{"compound": "clean Rh(111) surface", "system": "O atom (in CH2O; bonded to C, and to 2 Rh of the surface) of the adsorbed product of the step OMe* → H2C=O* + H* (earlier: OMe is adsorbed alone), areal coverage of 1.01 per square nanometer", "method": "r2SCAN ΔSCF on r2SCAN+rVV10 geometries", "remark": "not checked against measurements; the product may have lower forms", "core-level O 1s binding-energy shift (relative to O bonded to H and C in gaseous MeOH, after adding the adsorbate-free surface's work function) [eV]": -3.51, "initial-state part of the O 1s shift (relative to O bonded to H and C in gaseous MeOH, after adding the adsorbate-free surface's work function) [eV]": 1.82, "final-state (screening) part of the O 1s shift (relative to O bonded to H and C in gaseous MeOH, after adding the adsorbate-free surface's work function) [eV]": -5.33}
{"compound": "amorphous In-Ga-Zn oxide (In:Ga:Zn = 1:2:1)", "system": "O atom (neighbours Ga at 1.80 Å (which has 4 O), Ga at 1.89 Å (5 O), Ga at 1.97 Å (5 O)), defect-free, quenched sample 8", "method": "HSE06 ΔSCF on r2SCAN geometries", "remark": "not checked against measurements; a learned potential made the glass", "O 1s XPS binding energy shift vs. the mean over O atoms in the defect-free film [eV]": 0.22}
{"compound": "amorphous In-Ga oxide (In:Ga = 1:1)", "system": "O atom (neighbours Ga at 1.84 Å (which has 4 O), In at 2.08 Å (5 O), In at 2.14 Å (5 O); 3.66 Å from the defect) at an O vacancy (charge +2; the missing O was bonded to 1 In and 2 Ga; nearest metals Ga at 1.7 Å, Ga at 1.8 Å, In at 2.1 Å, Ga at 2.9 Å and Ga at 3.2 Å)", "method": "LAK ΔSCF on r2SCAN geometries", "remark": "not checked against measurements; a learned potential made the glass; includes a lasting rearrangement of the glass; without the cell's charged background, about 0.2 eV higher per unit of positive charge", "O 1s XPS binding energy shift vs. the mean over O atoms in the defect-free film [eV]": 0.27}
{"compound": "amorphous In-Ga-Zn oxide (In:Ga:Zn = 1:3:2)", "system": "O atom (neighbours Ga at 1.84 Å (which has 4 O), Ga at 1.86 Å (4 O), In at 2.24 Å (5 O); 2.74 Å from the defect) at an O vacancy holding one H (charge +1; as H on metal; the missing O was bonded to 2 In and 1 Ga; nearest metals In at 1.9 Å, In at 2.1 Å, Ga at 2.8 Å, Zn at 3.3 Å and Ga at 3.4 Å)", "method": "LAK ΔSCF on r2SCAN geometries", "remark": "not checked against measurements; a learned potential made the glass; without the cell's charged background, about 0.2 eV higher per unit of positive charge", "O 1s XPS binding energy shift vs. the mean over O atoms in the defect-free film [eV]": 0.46}
{"compound": "surface-hydroxylated m-ZrO2(-111) (4.5 OH_br/nm²)", "system": "O atom (bonded to C, and to Zr of the surface) of intact adsorbed benzaldehyde, areal coverage of 0.75 per square nanometer", "method": "r2SCAN ΔSCF on r2SCAN+rVV10 geometries", "remark": "not checked against measurements; a bond of the surface opens", "core-level O 1s binding-energy shift (relative to O bonded to C in gaseous benzaldehyde) [eV]": -1.96, "initial-state part of the O 1s shift (relative to O bonded to C in gaseous benzaldehyde) [eV]": -0.79, "final-state (screening) part of the O 1s shift (relative to O bonded to C in gaseous benzaldehyde) [eV]": -1.17}
{"compound": "amorphous In-Ga-Zn oxide (In:Ga:Zn = 1:4:1)", "system": "O atom (of a hydroxyl; neighbours Ga at 1.87 Å (which has 4 O), In at 2.24 Å (6 O), Zn at 2.49 Å (4 O); H at 0.973 Å; 0.97 Å from the defect) at interstitial H (charge +1; as a hydroxyl; nearest metals Ga at 2.3 Å, Ga at 2.6 Å, In at 2.7 Å, Zn at 3.0 Å and Ga at 3.2 Å)", "method": "LAK ΔSCF on r2SCAN geometries", "remark": "a learned potential made the glass; without the cell's charged background, about 0.2 eV higher per unit of positive charge", "O 1s XPS binding energy shift vs. the mean over O atoms in the defect-free film [eV]": 2.28}
{"compound": "amorphous InGa3Zn2O8 capped with amorphous Al2O3", "system": "O atom (bonded to 1 Ga at 1.74 Å and 1 Zn at 1.81 Å with an angle of 123°; 4.0 Å from the defect's centre; 0.8 Å into the amorphous InGa3Zn2O8 from the interface) at N on O's site with added H (charge +6; 1.6 Å into the amorphous InGa3Zn2O8 from the interface) in a stack", "method": "PBEsol ΔSCF on HSE06 geometries", "remark": "atoms' shifts narrowly missed their lab check; one small model of the interface; includes a wider rearrangement of the stack; an unsure alignment", "ΔBE (O 1s, same atom, with defect minus without) [eV]": 0.09, "O 1s chemical shift due to initial-state effects, relative to the same atom in the defect-free system [eV]": 0.04, "screening part of the defect-induced O 1s core-level shift (same atom, with vs. without the defect) [eV]": 0.05}
{"compound": "gaseous formaldehyde (HCHO)", "system": "O atom (bonded to C), isolated molecule", "method": "all-electron r2SCAN ΔSCF on r2SCAN+rVV10 geometries", "XPS chemical shift of O 1s vs. O bonded to 2 H in H2O(g) [eV]": -0.45}
{"compound": "α-cristobalite SiO2(101) surface with 4.9 single silanol groups per nm²", "system": "O atom (in Cl2HOV; bonded to H and V; donating an H bond to O) of the adsorbed product of the step O-VCl3* + H2O → O-VCl2(OH)* + HCl (earlier: VCl4 binds at O-H and loses Cl as HCl), areal coverage of 0.61 per square nanometer", "method": "HSE06 ΔSCF on r2SCAN+rVV10 geometries", "remark": "not checked against measurements; the product may have lower forms", "XPS chemical shift of O 1s vs. O bonded to 2 H in H2O(g) [eV]": -2.39}
{"compound": "pristine β-Ga2O3(010)", "system": "O atom (in C4H10AlO; bonded to C and Al, and to Ga of the surface) of reacted AlMe2(OiPr) (split into C4H10AlO (on Ga and O) and CH3 (on Ga)), areal coverage of 0.73 per square nanometer", "method": "PBEsol ΔSCF on r2SCAN+rVV10 geometries", "remark": "not checked against measurements; the surface is metastable, as it has a lower form; other products may be lower", "O 1s BE shift (ref. O bound to C and Al in DMAI vapor) [eV]": 0.54}
{"compound": "amorphous Ta2O5 with 4.7 OH per nm²", "system": "O atom (in C4H13N2OTi; bonded to H and Ti; donating an H bond to O) of the adsorbed product of the step O-Ti(NMe2)3* + H2O → O-Ti(NMe2)2(OH)* + HNMe2 (earlier: Ti(NMe2)4 binds at O-H and loses NMe2 as HNMe2), coverage 0.79 per nm²", "method": "HSE06 ΔSCF on r2SCAN+rVV10 geometries", "remark": "not checked against measurements; one small patch, and a learned potential made the glass; the surface is metastable, as it has a lower form; the product may have lower forms", "XPS chemical shift of O 1s vs. O bonded to 2 H in H2O(g) [eV]": -4.22}
{"compound": "amorphous Al2O3 capped with amorphous ZrO2", "system": "O atom (bonded to 3 Al at 1.76 to 1.90 Å; 2.8 Å from the defect's centre; 2.7 Å into the amorphous Al2O3 from the interface) at an O vacancy (charge +2; 4.2 Å into the amorphous Al2O3 from the interface) in a stack", "method": "r2SCAN ΔSCF on HSE06 geometries", "remark": "atoms' shifts narrowly missed their lab check; one small model of the interface; includes a wider rearrangement of the stack", "ΔBE (O 1s, same atom, with defect minus without) [eV]": 0.93}